Compound & Space group & Theory & Density of states within about 0.2 eV of the Fermi energy [states/eV per atom] \\
\hline
PtNi$_2$CuAl$_6$ & P3m1, No. 156 & r2SCAN+rVV10 & 0.202 \\